Calculated properties

Task: estimate the PET-OMat-S (machine-learned potential) result for the Mg-Co-Sn compound Mg₂CoSn (P6₃/mmc, hexagonal) (+1% biaxial strain in the (0001) plane, other dimensions held).
Answer: strain energy E_s 2.329 meV/atom and mean in-plane normal stress in the tension-positive convention 1.981 GPa

Q: What does MACE-MPA-0 (machine-learned potential) give for the Ba-Au-Zn-Ga compound Ba₂Au₄Zn₃Ga (P-4m2, tetragonal) (+4.5% biaxial strain in the (001) plane, other dimensions held)?
A: The strain energy E_s is 27.59 meV/atom and the mean in-plane normal stress in the tension-positive convention is 3.809 GPa.

Q: What does SCAN+rVV10 give for Hf₄TeSe₃ (C2, monoclinic) (-1.6% biaxial strain in the (010) plane)?
A: The strain energy E_s is 7.953 meV/atom and the mean in-plane normal stress in the tension-positive convention is -4.087 GPa.

Task: estimate the optB88-vdW result for InF3 (R-3c) (+1.5% biaxial strain in the (0001) plane).
Answer: strain energy E_s 0.074 meV/atom and mean in-plane normal stress in the tension-positive convention 0.218 GPa

Q: What does PET-OMat-S (machine-learned potential) give for niobium arsenide (NbAs) (I4₁md, tetragonal) (-0.75% uniaxial strain along [110])?
A: The strain energy E_s is 1.015 meV/atom and the σ_uniaxial (tensile > 0) is -2.373 GPa.

Q: What does PET-MAD-S 1.6 (machine-learned potential) give for Cu6BiSbSe8 (Amm2) (+2.4% biaxial strain in the (001) plane)?
A: The strain energy E_s is 3.505 meV/atom and the mean in-plane normal stress in the tension-positive convention is 0.988 GPa.

Q: What does GGA-PBEsol give for thallium telluride (Tl₂Te) (P-3m1, trigonal) (+4.5% biaxial strain in the (0001) plane) (remark: doubtful: two programs disagree under PBEsol)?
A: The strain energy E_s is 13.49 meV/atom.

Q: What does OFR2 give for tantalum phosphide (TaP) (I4₁md, tetragonal) (+1.6% uniaxial strain along [110], other dimensions held)?
A: The strain energy E_s is 5.379 meV/atom and the σ_uniaxial (tensile > 0) is 6.992 GPa.

Task: estimate the GGA-PBEsol result for lithium chromium iron oxide (Li₄CrFe₃O₈) (P2/m, monoclinic) (-2.4% biaxial strain in the (001) plane) (remark: doubtful).
Answer: strain energy E_s 11.63 meV/atom and mean in-plane normal stress in the tension-positive convention -9.099 GPa

Q: What does MEAM (force field) give for the V-Ni compound V₅Ni (P6₃/mmc, hexagonal) (+5.4% shear strain between [1-100] and [0001])?
A: The strain energy E_s is 1.796 meV/atom and the τ is 0.934 GPa.

Task: estimate the HSE06 result for hafnium rhodium phosphide (HfRhP) (Pnma, orthorhombic) (+1.5% biaxial strain in the (001) plane).
Answer: strain energy E_s 8.033 meV/atom and mean in-plane normal stress in the tension-positive convention 5.644 GPa

Task: estimate the CHGNet 0.3.0 (machine-learned potential) result for manganese oxide (Mn₆O) (P-31m, trigonal) (-2.25% uniaxial strain along [11-20]) (remark: doubtful: it relaxed to a cell whose proportions differ from the given one's by over 8%).
Answer: strain energy E_s 2.326 meV/atom and σ_uniaxial (tensile > 0) -3.470 GPa